DFT results

At the DFT (r2SCAN) level, tetragonal PdRu4Ti5 in P4/mmm shows an absorption of a small sphere in water (400 to 700 nm) of 7.6 μm²/μm³ and an absorption of a small sphere in water (700 to 1350 nm) of 4.3 μm²/μm³. According to DFT (r2SCAN), MgZr3Tc2 in P4/mmm has an absorption of a small sphere in water (400 to 700 nm) of 9.7 μm²/μm³ and an absorption of a small sphere in water (700 to 1350 nm) of 4.9 μm²/μm³. According to r²SCAN+rVV10, trigonal ordered Cs0.5K0.5HgSb in P-3m1 has an absorption of a small sphere in water (400 to 700 nm) of 9.5 μm²/μm³ and an absorption of a small sphere in water (700 to 1350 nm) of 3.0 μm²/μm³. According to DFT (r2SCAN), orthorhombic Al3Zn3Sc2 in Amm2 has an absorption of a small sphere in water (400 to 700 nm) of 15 μm²/μm³ and an absorption of a small sphere in water (700 to 1350 nm) of 4.4 μm²/μm³. According to DFT (r2SCAN), tetragonal ZnCuRhSc in I-4m2 has an absorption of a small sphere in water (400 to 700 nm) of 15 μm²/μm³ and an absorption of a small sphere in water (700 to 1350 nm) of 5.8 μm²/μm³. At the DFT (r2SCAN) level, tetragonal Ga4AuPd3Ca2 in P-4m2 shows an absorption of a small sphere in water (400 to 700 nm) of 35 μm²/μm³ and an absorption of a small sphere in water (700 to 1350 nm) of 3.2 μm²/μm³. According to DFT (r2SCAN), monoclinic Zn2Au5 in C2/c has an absorption of a small sphere in water (400 to 700 nm) of 26 μm²/μm³ and an absorption of a small sphere in water (700 to 1350 nm) of 1.6 μm²/μm³. At the DFT (r2SCAN) level, AlB2-type TiB2 shows an absorption of a small sphere in water (400 to 700 nm) of 15 μm²/μm³ and an absorption of a small sphere in water (700 to 1350 nm) of 4.3 μm²/μm³.